DFT results

At the r2SCAN+rVV10 level, CsSmTe₂ [R3̄m, #166] shows a Sm–Te nearest-neighbor distance of 3.15 Å and a Cs–Te nearest-neighbor distance of 3.78 Å.
At the r2SCAN meta-GGA level, K₂SiO₂(NH₂)₂ [P2₁/c, #14] shows a second-order elastic constant C44 of 23.0 GPa, a second-order elastic constant C55 of 19.2 GPa, a second-order elastic constant C66 of 20.7 GPa, a second-order elastic constant C15 of -0.7 GPa, a second-order elastic constant C25 of 0.6 GPa and a second-order elastic constant C35 of -1.7 GPa.